DFT results

hydroxyl-covered MgO(111) bearing 13.1 bridge-bonded OH per nm², Hf atom (in Cl3Hf; bonded to 3 Cl, and to 3 O of the surface) of the adsorbed product of the step O-H* + HfCl4 → O-HfCl3* + HCl, adsorbed at an areal density of 1.09/nm²
functional: PBEsol ΔSCF on r2SCAN+rVV10 geometries
remark: not checked against measurements; the product may have lower forms; less sure for a transition metal in a compound
Hf 4f7/2 core-level shift with respect to Hf bound to 4 Cl atoms in gaseous HfCl4: -4.85 eV

α-cristobalite SiO2(101) with 4.9 single silanols per nm², Hf atom (in C6H18HfN3; bonded to 3 N, and to 2 O of the surface) of the adsorbed product of the step O-Hf(NEtMe)3* + NH3 → O-Hf(NH2)(NEtMe)2* + HNEtMe (earlier: Hf(NEtMe)4 binds at O-H and loses NEtMe as HNEtMe), coverage 0.61 per nm²
functional: HSE06 ΔSCF on r2SCAN+rVV10 geometries
remark: not checked against measurements; the product may have lower forms; less sure for a transition metal in a compound
Hf 4f7/2 binding energy shift relative to Hf bonded to 4 N in gas-phase Hf(NEtMe)4: 0.92 eV

bare, unpassivated (001) surface of the monoclinic polymorph of HfO2, surface Hf atom (bonded to 5 O, and to 2 O of the adsorbate; 0.9 Å below the adsorbate-free surface's top heavy atom; one of 2 alike) beside reacted O3 (split into O2 (on Hf) and O (on Hf and O)), adsorbed at an areal density of 0.95/nm²
functional: HSE06 ΔSCF on r2SCAN+rVV10 geometries
remark: its lab check passed, but had no case like this; the surface is metastable, as it has a lower form; other products may be lower; less sure for a transition metal in a compound
Hf 4f7/2 binding energy shift relative to the substrate peak: 0.07 eV

bare Rh(111), Hf atom (in Cl3Hf; bonded to 3 Cl, and to 3 Rh of the surface) of the adsorbed product of the step HfCl4 → HfCl3* + Cl*, coverage 1.01 per nm²
functional: r2SCAN ΔSCF on r2SCAN+rVV10 geometries
remark: not checked against measurements; the product may have lower forms; less sure for a transition metal in a compound
Hf 4f7/2 binding energy shift relative to Hf bonded to 4 Cl in gas-phase HfCl4, with the work function of the adsorbate-free surface added: -3.55 eV
Hf 4f7/2 binding-energy shift excluding final-state relaxation, with the pre-adsorption surface work function added (reference: Hf bonded to 4 Cl in gas-phase HfCl4): -0.68 eV
screening contribution to the Hf 4f7/2 binding energy shift with respect to Hf bound to 4 Cl in gaseous HfCl4, with the work function of the adsorbate-free surface added: -2.87 eV

TiN(111) with a mixed O/OH termination (O:OH = 2:1) filling all sites of the next N layer, Hf atom (bonded to 4 O, and to O of the surface) of intact adsorbed Hf(OMe)4, adsorbed at an areal density of 1.08/nm²
functional: RPBE ΔSCF on r2SCAN+rVV10 geometries
remark: not checked against measurements; an idealized termination; the hole is probably overscreened in this small cell; less sure for a transition metal in a compound
core-level Hf 4f7/2 binding-energy shift (relative to Hf bonded to 4 O in gaseous Hf(OMe)4, after adding the adsorbate-free surface's work function): -1.12 eV

Si0.5Ge0.5(100)-(2×1) with the dangling bond of every dimer atom saturated by one H, Hf atom (in C4H12HfO4; bonded to 4 O, and to Ge of the surface) of reacted Hf(OMe)4 (inserted into a surface Ge-Si bond), adsorbed at an areal density of 0.82/nm²
functional: r2SCAN ΔSCF on r2SCAN+rVV10 geometries
remark: not checked against measurements; one random arrangement of the alloy; other products may be lower; less sure for a transition metal in a compound
core-level Hf 4f7/2 binding-energy shift (relative to Hf bonded to 4 O in gaseous Hf(OMe)4): -0.71 eV
initial-state part of the Hf 4f7/2 shift (relative to Hf bonded to 4 O in gaseous Hf(OMe)4): 1.07 eV
final-state (screening) part of the Hf 4f7/2 shift (relative to Hf bonded to 4 O in gaseous Hf(OMe)4): -1.78 eV

clean CoSi2(111) surface with Si–Co–Si trilayer termination, Hf atom (bonded to 4 N, and to 3 Co of the surface) of intact adsorbed Hf(NMe2)4, adsorbed at an areal density of 0.91/nm²
functional: PBEsol ΔSCF on r2SCAN+rVV10 geometries
remark: not checked against measurements; less sure for a transition metal in a compound
core-level Hf 4f7/2 binding-energy shift (relative to Hf bonded to 4 N in gaseous Hf(NMe2)4, after adding the adsorbate-free surface's work function): 0.87 eV

clean W(110), Hf atom (in C8H23HfN4; bonded to 4 N) of reacted Hf(NMe2)4 (split into C8H23HfN4 (on W) and H (on W)), adsorbed at an areal density of 0.88/nm²
functional: PBEsol ΔSCF on r2SCAN+rVV10 geometries
remark: not checked against measurements; other products may be lower; less sure for a transition metal in a compound
core-level Hf 4f7/2 binding-energy shift (relative to Hf bonded to 4 N in gaseous Hf(NMe2)4, after adding the adsorbate-free surface's work function): -0.06 eV

Cl-terminated Si(100)-(2×1) (one Cl per dimer atom), Hf atom (in Br3Hf; bonded to 3 Br, and to Cl of the surface) of reacted HfBr4 (split into Br3ClHf (with Cl from the slab, with no bond to the surface) and Br (on Si)), adsorbed at an areal density of 0.85/nm²
functional: r2SCAN ΔSCF on r2SCAN+rVV10 geometries
remark: not checked against measurements; other products may be lower; less sure for a transition metal in a compound
Hf 4f7/2 core-level shift with respect to Hf bound to 4 Br atoms in gaseous HfBr4: -0.97 eV
Hf 4f7/2 initial-state shift vs. Hf bound to 4 Br in HfBr4(g): -0.05 eV
final-state contribution to the Hf 4f7/2 core-level shift relative to Hf bonded to 4 Br in gas-phase HfBr4: -0.92 eV

clean (10-10)-oriented AlN surface, Hf atom (in C6H18HfN3; bonded to 3 N, and to 2 N of the surface) of the adsorbed product of the step Hf(NMe2)4 → Hf(NMe2)3* + NMe2*, adsorbed at an areal density of 1.08/nm²
functional: HSE06 ΔSCF on r2SCAN+rVV10 geometries
remark: not checked against measurements; the product may have lower forms; less sure for a transition metal in a compound
Hf 4f7/2 core-level shift referenced to Hf bound to 4 N in gaseous TDMAH: 0.92 eV

hydroxylated (0001) surface of α-Al2O3 with a bridging OH density of 15.3 nm⁻², Hf atom (in C6H16HfN2; bonded to 2 N, and to 3 O of the surface) of the adsorbed product of the step O-H* + O-Hf(NEtMe)3* → (O)2Hf(NEtMe)2* + HNEtMe (earlier: Hf(NEtMe)4 binds at O-H and loses NEtMe as HNEtMe), adsorbed at an areal density of 0.73/nm²
functional: r2SCAN ΔSCF on r2SCAN+rVV10 geometries
remark: not checked against measurements; the product may have lower forms; less sure for a transition metal in a compound
Hf 4f7/2 binding energy shift relative to Hf bonded to 4 N in gas-phase Hf(NEtMe)4: -0.40 eV
initial-state part of the Hf 4f7/2 shift (relative to Hf bonded to 4 N in gaseous Hf(NEtMe)4): 0.06 eV
final-state (screening) part of the Hf 4f7/2 shift (relative to Hf bonded to 4 N in gaseous Hf(NEtMe)4): -0.46 eV

amorphous Si3N4 with 4.3 NH2 and 4.3 NH per nm², Hf atom (bonded to 4 N, and to N of the surface) of intact adsorbed Hf(NMe2)4, coverage 0.86 per nm²
functional: PBEsol ΔSCF on r2SCAN+rVV10 geometries
remark: not checked against measurements; one small patch, and a learned potential made the glass; the surface is metastable, as it has a lower form; a bond of the surface opens; less sure for a transition metal in a compound
Hf 4f7/2 core-level shift referenced to Hf bound to 4 N in gaseous TDMAH: -0.19 eV

(0001) face of hexagonal-phase La2O3 after hydroxylation, with OH at an areal density of 10.0 nm⁻², Hf atom (in C4H12HfN2; bonded to 2 N, and to 3 O of the surface) of the adsorbed product of the step O-H* + O-Hf(NMe2)3* → (O)2Hf(NMe2)2* + HNMe2 (earlier: Hf(NMe2)4 binds at O-H and loses NMe2 as HNMe2), adsorbed at an areal density of 0.83/nm²
functional: PBEsol ΔSCF on r2SCAN+rVV10 geometries
remark: not checked against measurements; one of several forms of this termination; the surface is metastable, as it has a lower form; the product may have lower forms; a little less sure, as it converged slowly; less sure for a transition metal in a compound
Hf 4f7/2 core-level shift referenced to Hf bound to 4 N in gaseous TDMAH: -1.72 eV

hydroxylated bixbyite In2O3(111) substrate with 3.4 × 10¹⁴ bridging OH groups/cm², Hf atom (in Cl3Hf; bonded to 3 Cl, and to 2 O of the surface) of the adsorbed product of the step O-H* + HfCl4 → O-HfCl3* + HCl, adsorbed at an areal density of 0.56/nm²
functional: HSE06 ΔSCF on r2SCAN+rVV10 geometries
remark: not checked against measurements; the product may have lower forms; less sure for a transition metal in a compound
Hf 4f7/2 core-level shift with respect to Hf bound to 4 Cl atoms in gaseous HfCl4: -3.04 eV

bare (10-10) facet of hexagonal wurtzite ZnO, Hf atom (in Cl2Hf; bonded to 2 Cl, and to 4 O of the surface) of the adsorbed product of the step HfCl3* → HfCl2* + Cl* (earlier: HfCl4 dissociates at its bond to Cl), adsorbed at an areal density of 0.75/nm²
functional: HSE06 ΔSCF on r2SCAN+rVV10 geometries
remark: not checked against measurements; the product may have lower forms; less sure for a transition metal in a compound
Hf 4f7/2 core-level shift with respect to Hf bound to 4 Cl atoms in gaseous HfCl4: -2.36 eV

clean (110)-oriented RuAl surface, Hf atom (bonded to 4 I, and to 2 Ru and 2 Al of the surface) of intact adsorbed HfI4, adsorbed at an areal density of 1.00/nm²
functional: r2SCAN ΔSCF on r2SCAN+rVV10 geometries
remark: not checked against measurements; partly dissociated, with a bond stretched by over 18%; less sure for a transition metal in a compound
Hf 4f7/2 binding energy shift relative to Hf bonded to 4 I in gas-phase HfI4, with the work function of the adsorbate-free surface added: -3.15 eV
Hf 4f7/2 binding-energy shift excluding final-state relaxation, with the pre-adsorption surface work function added (reference: Hf bonded to 4 I in gas-phase HfI4): -0.78 eV
screening contribution to the Hf 4f7/2 binding energy shift with respect to Hf bound to 4 I in gaseous HfI4, with the work function of the adsorbate-free surface added: -2.37 eV

bare Pnma-NiSi(010) (shortest cell edge along b), Hf atom (bonded to 4 Cl, and to 2 Ni and Si of the surface) of intact adsorbed HfCl4, adsorbed at an areal density of 0.89/nm²
functional: r2SCAN ΔSCF on r2SCAN+rVV10 geometries
remark: not checked against measurements; the thin slab distorts; the surface is metastable, as it has a lower form; less sure for a transition metal in a compound
Hf 4f7/2 binding energy shift relative to Hf bonded to 4 Cl in gas-phase HfCl4, with the work function of the adsorbate-free surface added: -3.25 eV
Hf 4f7/2 binding-energy shift excluding final-state relaxation, with the pre-adsorption surface work function added (reference: Hf bonded to 4 Cl in gas-phase HfCl4): -0.37 eV
screening contribution to the Hf 4f7/2 binding energy shift with respect to Hf bound to 4 Cl in gaseous HfCl4, with the work function of the adsorbate-free surface added: -2.88 eV

Ru(0001), with a quarter layer of O in hcp hollows (2×2), Hf atom (bonded to 4 Cl, and to O of the surface) of intact adsorbed HfCl4, coverage 0.99 per nm²
functional: RPBE ΔSCF on r2SCAN+rVV10 geometries
remark: not checked against measurements; less sure for a transition metal in a compound
Hf 4f7/2 binding energy shift relative to Hf bonded to 4 Cl in gas-phase HfCl4, with the work function of the adsorbate-free surface added: -2.85 eV